DFT results

We ran PW91+SOC on FeRu in P4/mmm, #123 (-0.5% uniaxial strain along [100]) (remark: doubtful) and found that its density of states N(E) averaged over approximately E_F ± 0.2 eV is 1.341 states/eV per atom and its average electron speed at the Fermi level is 4.426 10⁵ m/s. When Ti2WCoSi4 in Pm, #6 is calculated with r2SCAN, the density of states N(E) averaged over approximately E_F ± 0.2 eV is 0.479 states/eV per atom. When Hf3Ta3C4 in P3m1, #156 is calculated with r2SCAN, the volume is 14 Å^3/atom. When Ti2CrC2N in I4mm, #107 is calculated with SCAN, the density of states N(E) averaged over approximately E_F ± 0.2 eV is 0.296 states/eV per atom, the spin polarisation in the vicinity of the Fermi level is 32.78 % and the largest atomic spin magnetic moment is 2.169 μ_B.